First-principles data

[ωB97X-D3(BJ)] gas-phase ligand-exchange TS for GaH(C2H5)2 + SiH4 → GaH2(C2H5) + SiH3CH2CH3, singlet pathway: distance between the Ga and C atoms of the bond being broken = 2.18 Å, Mayer bond order of the breaking Ga–C bond = 0.50, distance between the Si and H atoms of the bond being broken = 1.71 Å, Mayer bond order of the breaking Si–H bond = 0.42, r_Ga–H (forming bond) = 1.67 Å, MBO of the forming Ga–H bond = 0.48